| formula | case | functional | remark | desorption energy (E_des) [eV] |
|---|---|---|---|---|
| otherwise clean (110)-oriented AlSb surface | reaction C2H5* → C2H5(g) (desorption of a radical) at a surface Al atom, adjacent to a bare antimony site, in-plane cell area 1.61 nm² | r²SCAN+rVV10 | not checked against measurements | 1.54 |
| otherwise hydrogen-terminated diamond(111) | reaction NH2* → NH2(g) (desorption of a radical) at a surface C atom, next to an H-covered C atom, in-plane cell area 0.88 nm² | r²SCAN+rVV10 | not checked against measurements | 3.59 |
| otherwise clean (110)-oriented InAs surface | reaction In(CH3)2* → InCH3* + CH3(g) (desorption of a radical) at a surface As atom, slab model with a 1.57 nm² lateral cell | RPBE//r²SCAN+rVV10 | not checked against measurements; includes a rearrangement of the surface | 1.61 |